DFT results

Ni4Cu5 [I4/mmm] | r2SCAN | magnetic moment: 0.19 μB/atom